Computed values

[DFT-PBEsol] Cu1 Mg1 Y1 (P-62m, No. 189): density of states within about 0.4 eV of the Fermi level = 0.847 states/eV per atom, shear modulus (Hill average) = 23.30 GPa, Young's modulus (Hill average) = 62.44 GPa, elastic constant C11 = 90.54 GPa, elastic constant C12 = 45.57 GPa, elastic constant C13 = 58.76 GPa
[optB88-vdW] As4 S1 Sc5 (I4/m, No. 87): density of states within about 0.4 eV of the Fermi level = 0.259 states/eV per atom
[DFT (r2SCAN)] enargite-type Cu₃PS₄, tellurium on the copper site (site 1 of 2), 1 of 12 replaced: lattice constant a = 7.362 Å, lattice constant b = 6.315 Å, lattice constant c = 6.167 Å, mean distance from the doped site to its 4 nearest neighbours = 2.901 Å, change in volume per atom = 4.683 %
[hybrid DFT (HSE06)] La6Al2O (Fm-3m), neutral La-on-Al antisite, 36-atom cell: density of states within about 0.4 eV of the Fermi level = 0.809 states/eV per atom
[hybrid DFT (HSE06)] Al1 Cu1 Te2 (I-42d, No. 122): calculated widest gap near the Fermi level = 2.180 eV, calculated gap between filled and empty levels = 2.180 eV; vs lab value: band gap = 2.06 eV (chalcopyrite, 300 K)
[TASK] Hf1 S4 Sn1 (Pmc2₁, No. 26): calculated band gap = 1.07 eV
[DFT-PBEsol] Al1 Ga1 S1 Se2 (Cc, No. 9) (remark: doubtful: it relaxed to a cell whose proportions differ from the given one's by over 8%): longitudinal speed of sound in a polycrystal = 3.841 km/s, transverse speed of sound in a polycrystal = 2.264 km/s, elastic Debye temperature = 260.2 K
[MS1] B1 Ga1 In1 P3 (Cm, No. 8): mean electron mass = 0.37 m_e
[MACE-MPA-0 (machine-learned potential)] Zr2Ir2FeCo (C2/m): volume = 15.7 Å³/atom
[DFT-PBEsol] Ca4 O6 Ru1 (R-3c, No. 167) (remark: doubtful): density of states within about 0.4 eV of the Fermi level = 0.293 states/eV per atom
[PBEsol+D3(BJ)] Sb2S2Te (R3m), sheet, 1 layer: hole mass (harmonic mean over directions) = 0.577 m_e
[DFT (r2SCAN)] SrPd2InSn, (100) film, about 9 Å thick (on the ordered crystal's own axes), with Pb for the outermost Sn: calculated band gap = 0.00 eV
[r2SCAN+D3(BJ)-ATM] N1 O1 P1 (P3₂, No. 145), arsenic on the phosphorus site, 1 of 18 replaced: calculated widest gap near the Fermi level = 4.931 eV, calculated gap between filled and empty levels = 4.931 eV
[PET-OMat-S (machine-learned potential)] Al1 Ga3 N2 P1 Sb1 (Imm2, No. 44): shear modulus (Hill average) = 47.42 GPa, Young's modulus (Hill average) = 120.0 GPa, highest zone-centre vibration of the computed cell = 592.4 cm⁻¹, energy of mixing from Ga4N2PSb and Al4N2PSb in the Amm2 structure = 3.638 meV/atom, Poisson's ratio (Hill average) = 0.266, longitudinal speed of sound in a polycrystal = 5.478 km/s
[DFT-PBEsol] Au3 Mn1 (P6₃/mmc, No. 194), (0001) face, 9.4 Å slab (remark: not the ground state): work function = 4.90 eV
[DFT-PBEsol] Nb1 Rh1 Ta1 Ti1 (F-43m, No. 216), (110) face, 8.9 Å slab: work function = 4.47 eV
[r2SCAN+D3(BJ)] ScPoBr (Pmmn), neutral Po-on-Sc antisite, 24-atom cell (remark: doubtful): net spin moment of the cell = 0.333 μB, largest spin moment on one atom = 0.120 μB
[hybrid DFT (HSE06)] C5 Hf1 Nb3 W1 (R3m, No. 160), titanium on the hafnium site, 1 of 4 replaced (remark: doubtful: the cells may differ in a second way, such as a distortion that only some of them made, so their differences needn't come from the stated change): substitution energy = 0.05 eV
[rev-vdW-DF2] Ta5W6Mo (Immm), neutral Ta-on-W antisite (next to 1 Mo and 7 Ta), 24-atom cell: density of states within about 0.4 eV of the Fermi level = 0.655 states/eV per atom
[DFT-PBEsol] Co2 Ir1 Ta2 (P4/mbm, No. 127): energy of formation = -0.39 eV/atom
[DFT (LDA)] Ga3B4P7 (I-4m2): calculated widest gap near the Fermi level = 0.355 eV, calculated gap between filled and empty levels = 0.355 eV
[TM] Ba2 P1 Sb1 Sn1 (P2₁/m, No. 11), (100) face, 22.1 Å slab (remark: doubtful: it includes the strain energy of another functional's geometry): surface energy = 0.34 J/m2
[DFT-PBEsol] Cu2 In3 Ti3 (P-62m, No. 189): density of states within about 0.4 eV of the Fermi level = 0.827 states/eV per atom, spin polarisation near the Fermi level = -0.66 %, largest spin moment on one atom = 0.018 μB
[DFT (r2SCAN)] Sn7Si5 (Pm), neutral Sn vacancy (site 7 of 7), 24-atom cell: calculated gap between filled and empty levels = 0.000 eV
[DFT (r2SCAN)] Mg4 Sc1 Zn5 (P4/mmm, No. 123), (110) face, 9.2 Å slab: work function = 3.78 eV
[TM] Al1 In2 Te4 (I-42m, No. 121): density of states within about 0.2 eV of the Fermi level = 0.319 states/eV per atom
[DFT (r2SCAN)] Pd3 Se4 Tl2 (Fmmm, No. 69), (110) face, 10.8 Å slab: calculated smallest direct gap = 0.295 eV
[WC] Hf1 In4 Zr5 (P4/mmm, No. 123), (110) face, 8.8 Å slab: calculated band gap = 0.00 eV
[EV93] Ba2CaCu2ZnO6 (P4/mmm), (101) surface, 3.7 Å film: density of states within about 0.2 eV of the Fermi level = 0.483 states/eV per atom
[DFT (r2SCAN)] VCrIrSi (F-43m), (110) surface, 4.1 Å film (remark: doubtful: it includes the strain energy of another functional's geometry): surface energy = 1.93 J/m2
[DFT (LDA)] Hg1 Se3 Zn2 (Cc, No. 9): calculated band gap = 0.31 eV
[hybrid DFT (HSE06)] As2 Ga1 Y6 (P-62m, No. 189), (10-10) face, 13.6 Å slab: work function = 2.88 eV